Simulation summary

## Ta3Si4Ge2 (space group C2)
PBEsol results
density of states within about 0.2 eV of the Fermi level: 0.382 states/eV per atom

## PdCo2Sn4 (space group C2/m, #12), (100) in-plane biaxial strain of +0.8%
r2SCAN results
density of states within about 0.2 eV of the Fermi level: 0.602 states/eV per atom
energy relative to the unstrained cell: 1.568 meV/atom
mean in-plane stress, positive in tension: 1.594 GPa

## Rh4NiAl5 (space group P4/mmm), on the lattice of Co4NiAl5
MS1 results
density of states within about 0.2 eV of the Fermi level: 0.331 states/eV per atom

## rock-salt scandium mononitride (space group Fm-3m, #225)
PBEsol results
density of states within about 0.2 eV of the Fermi level: 0.029 states/eV per atom

## PdPtB (space group P2/m, #10)
OFR2 results
density of states within about 0.2 eV of the Fermi level: 0.262 states/eV per atom

## LaAg3AuSi2 (space group Amm2, #38)
r2SCAN results
remark: doubtful: the k-mesh, or the interpolation on it, may be too coarse
density of states within about 0.2 eV of the Fermi level: 0.307 states/eV per atom

## Nb6MnMg (space group Pm-3), -1.6% uniaxial strain along [111]
HSE06 results
density of states within about 0.2 eV of the Fermi level: 0.455 states/eV per atom
energy relative to the unstrained cell: -1.489 meV/atom
uniaxial stress, positive in tension: 2.405 GPa

## eta-AuSn4 (space group Ccce, #68), (001) in-plane biaxial strain of +1%
PBEsol results
density of states within about 0.2 eV of the Fermi level: 0.452 states/eV per atom
energy relative to the unstrained cell: 1.534 meV/atom
mean in-plane stress, positive in tension: 0.906 GPa

## rock-salt GaTe (space group Fm-3m), at 6 GPa
r2SCAN results
density of states within about 0.2 eV of the Fermi level: 0.345 states/eV per atom
mean Fermi velocity: 12.78 10⁵ m/s

## LuCo (space group R-3m, #166)
MS-PBEl results
density of states within about 0.2 eV of the Fermi level: 0.971 states/eV per atom
mean Fermi velocity: 3.629 10⁵ m/s
spin polarisation near the Fermi level: -39.55 %
largest spin moment on one atom: 1.435 μB
energy relative to the Cmcm structure: 373.6 meV/atom

## In4NAs3 (space group P3m1), +1% uniaxial strain along [0001]
v2-sregTM results
density of states within about 0.2 eV of the Fermi level: 0.091 states/eV per atom

## Si2CGe (space group Pmc21, #26), (100) in-plane biaxial strain of -1.5%
r2SCAN results
density of states within about 0.2 eV of the Fermi level: 0.051 states/eV per atom
energy relative to the unstrained cell: 7.162 meV/atom
mean in-plane stress, positive in tension: -5.195 GPa

## In3As2Sb (space group Immm, #71)
LDA results
density of states within about 0.2 eV of the Fermi level: 0.528 states/eV per atom

## BiVO3 (space group R3c, #161)
r2SCAN results
density of states within about 0.2 eV of the Fermi level: 0.589 states/eV per atom
spin polarisation near the Fermi level: 100 %
largest spin moment on one atom: 1.872 μB

## TaNbS8 (space group P422)
TPSS results
density of states within about 0.2 eV of the Fermi level: 0.205 states/eV per atom

## CrRh5 (space group P4/mmm, #123), +2.4% [100] uniaxial strain, lateral dimensions fixed
r2SCAN results
density of states within about 0.2 eV of the Fermi level: 1.139 states/eV per atom
energy relative to the unstrained cell: 11.36 meV/atom
uniaxial stress, positive in tension: 11.35 GPa

## Ag3RhCo6 (space group P3m1, #156)
HSE06 results
density of states within about 0.2 eV of the Fermi level: 0.322 states/eV per atom
spin polarisation near the Fermi level: -16.62 %
largest spin moment on one atom: 2.319 μB

## Ti3TaRu3Co (space group P4mm, #99)
TM results
density of states within about 0.2 eV of the Fermi level: 0.422 states/eV per atom
spin polarisation near the Fermi level: 36.52 %
largest spin moment on one atom: 1.375 μB

## Nb7Mo (space group P4/mmm, #123), (110) in-plane biaxial strain of -1.5%
HSE06 results
density of states within about 0.2 eV of the Fermi level: 0.988 states/eV per atom
energy relative to the unstrained cell: 2.705 meV/atom
mean in-plane stress, positive in tension: -1.291 GPa

## LaAuCuGa2 (space group P4/nmm, #129), (001) in-plane biaxial strain of +1%
PBEsol+D3(BJ) results
density of states within about 0.2 eV of the Fermi level: 0.602 states/eV per atom

## Ru2CuAl (space group P4/mmm, #123)
optPBE-vdW results
density of states within about 0.2 eV of the Fermi level: 0.896 states/eV per atom
shear modulus (Hill average): 95.75 GPa
Young's modulus (Hill average): 248.3 GPa
elastic constant C11: 375.6 GPa
elastic constant C12: 65.89 GPa
elastic constant C13: 169.4 GPa

## TiAu4 (space group I4/m, #87), +3% strain applied along the [110] axis
HSE06 results
density of states within about 0.2 eV of the Fermi level: 0.276 states/eV per atom
energy relative to the unstrained cell: 3.263 meV/atom
uniaxial stress, positive in tension: 1.877 GPa

## Y5Cu4Al (space group P4/mmm)
OFR2 results
density of states within about 0.2 eV of the Fermi level: 0.621 states/eV per atom

## TiIr (space group P4/mmm, #123), shear strain of +3.6% between the [001] and [100] directions
N12 results
density of states within about 0.2 eV of the Fermi level: 1.012 states/eV per atom
mean Fermi velocity: 4.169 10⁵ m/s
energy relative to the unstrained cell: 4.123 meV/atom
shear stress: 2.538 GPa

## TaCo8 (space group I4/mmm)
PBEsol results
density of states within about 0.2 eV of the Fermi level: 1.164 states/eV per atom
spin polarisation near the Fermi level: -59.77 %
largest spin moment on one atom: 1.321 μB

## CaCuTe2 (space group P4/mmm, #123), in the unit cell of CaAgTe2
TPSS results
density of states within about 0.2 eV of the Fermi level: 0.625 states/eV per atom
mean Fermi velocity: 4.226 10⁵ m/s

## Ta5Pd (space group P4/mmm, #123)
revTPSS results
density of states within about 0.2 eV of the Fermi level: 0.983 states/eV per atom

## Li3Cu7 (space group C2/m, #12), in the unit cell of Au3Cu7
vdW-DF results
density of states within about 0.2 eV of the Fermi level: 0.316 states/eV per atom

## Ta2W4Mo (space group R-3m, #166), +2.4% [0001] uniaxial strain, lateral dimensions fixed
PBEsol results
density of states within about 0.2 eV of the Fermi level: 0.381 states/eV per atom
energy relative to the unstrained cell: 11.17 meV/atom
uniaxial stress, positive in tension: 8.950 GPa

## ReCl6 (rhenium hexachloride) (space group P-31m, #162), (0001) in-plane biaxial strain of -2%
TASK results
density of states within about 0.2 eV of the Fermi level: 0.476 states/eV per atom
spin polarisation near the Fermi level: 100 %
largest spin moment on one atom: 1.133 μB

## MgFePd6 (space group P4/mmm, #123)
PBEsol results
density of states within about 0.2 eV of the Fermi level: 0.896 states/eV per atom
spin polarisation near the Fermi level: -6.36 %
shear modulus (Hill average): 61.11 GPa
Young's modulus (Hill average): 163.9 GPa
elastic constant C11: 217.4 GPa
elastic constant C12: 148.7 GPa

## In3Al2P5 (space group R-3m)
r2SCAN+D3(BJ) results
density of states within about 0.2 eV of the Fermi level: 0.428 states/eV per atom